DFT results

rev-vdW-DF2 run on BaCuAs(110) slab (I4_1md), film thickness 7.8 Å finished: ionization potential (IP) = 3.6 eV